DFT (r2SCAN) run on monoclinic manganese nickel silicide MnNiSi2 (space group P2_1) finished: largest atom-resolved magnetic moment = 1.69 μB, volume magnetization μ0M = 0.00 T, magnitude of the spin polarization at the Fermi level = 0.00 %, energy by which FM order is favored over the best competing order = -29 meV per magnetic atom
DFT (r2SCAN) run on orthorhombic N3PZn2 (space group Cmc2_1) finished: electronic dielectric permittivity εel (r2SCAN meta-GGA) = 4.97
DFT (r2SCAN) run on cubic zinc gallium oxide ZnGa5O8 (space group F-43m) finished: V/N = 10.6 Å^3/atom
DFT (r2SCAN) run on orthorhombic gadolinium manganite (space group Pnma), (100) face (remark: with the H2O split) finished: E_ads(H2O) on a metal or metalloid ion = -1.64 eV, cation-site adsorption energy of H2O relative to that of NH3 = -0.52 eV
r2SCAN+rVV10 run on rhombohedral mercury indium selenide Hg3In2Se6 (space group R3) finished: K0 = 34 GPa
r2SCAN+rVV10 run on tetragonal strontium zirconium oxide Sr3Zr2O7 (space group I4/mmm) finished: formation energy from the elements = -3.51 eV per atom
DFT (r2SCAN) run on BaCuSeF (space group P4/nmm), (112) surface finished: surface energy per unit area = 0.49 J m⁻²
DFT (r2SCAN) run on carlfriesite (CaO8Te3) finished: energy of the self-trapped hole level above the valence band maximum = 1.29 eV, self-trapping energy for holes = 0.414 eV